Computed values

| compound | symmetry | system | method | remark | result |
|---|---|---|---|---|---|
| orthorhombic In3PAs2 | Imm2, no. 44 | (100) slab, 6.4 Å film | vdW-DF-C09 | - | ionization energy 5.03 eV |
| monoclinic CsKZn2SbP | C2/m, no. 12 | - | PET-MAD-S 1.6 (machine-learned potential) | - | bulk modulus 32 GPa |
| orthorhombic CsRb2MgBr5 | Immm, no. 71 | (100) slab, 10.5 Å film | DFT (LDA) | - | electron affinity 2.30 eV |
| Ru8PtRh3 | C2 | far pair | DFT-HSE06 | - | density of states within about 0.4 eV of the Fermi level 0.801 states/eV per atom |
| GeSiC | P1 | neutral Si-on-C antisite (site 4 of 4), 48-atom cell | DFT-r2SCAN | - | mean outward shift of the defect site's first shell of neighbours 0.265 Å; largest shift of a host atom 0.296 Å |
| orthorhombic Cs2CaClI3 | Immm, no. 71 | (010) slab, 9.1 Å film | DFT-r2SCAN | - | electron affinity 1.29 eV |
| tetragonal BaCaZnN2 | I4mm, no. 107 | - | DFT-r2SCAN | - | computed band gap 0.95 eV |
| tetragonal Ti2Ni9Zn | P4/mmm, no. 123 | point defect V_Ti⁰, 48-atom cell, from the pure elements | DFT-PBEsol | - | formation energy 4.32 eV |
| BiCoO3 | Pnma | neutral O vacancy (2-fold site), 40-atom cell | HSEsol | - | net spin moment of the cell 6 μB; largest spin moment on one atom 2.503 μB |
| PbGeGa2F10 | C2 | - | DFT-HSE06 | doubtful: it includes the strain energy of another functional's geometry | formation energy -2.53 eV/atom |
| trigonal Nb2Ru | P-3m1, no. 164 | (10-10) slab, 11.7 Å film | MS1 | doubtful: it includes the strain energy of another functional's geometry | surface energy 2.80 J/m2 |
| triclinic SbBrCl3 | P1, no. 1 | point defect V_Br⁰ (site 1 of 2), 30-atom cell, from the pure elements | r²SCAN+D4 | - | formation energy 1.10 eV |
| tetragonal Co2NiCu | I-4m2, no. 119 | - | OFR2 | - | net magnetic moment 1.01 μB/atom |
| tetragonal Hf2TiNi | P4/mmm, no. 123 | point defect Zr_Hf, 1 in 16 | DFT-PBEsol | doubtful: the cells may differ in a second way, such as a distortion that only some of them made, so their differences needn't come from the stated change | substitution energy 0.03 eV |
| rhombohedral MnNiSe3 | R-3, no. 148 | - | PET-OMat-S (machine-learned potential) | - | bulk modulus 72 GPa |
| MgZrPdAg | F-43m | - | PET-MAD-S 1.6 (machine-learned potential) | - | shear modulus (Hill average) 26.84 GPa; Young's modulus (Hill average) 73.60 GPa; elastic constant C11 116.9 GPa; elastic constant C12 84.23 GPa; elastic constant C44 37.47 GPa; Poisson's ratio (Hill average) 0.371 |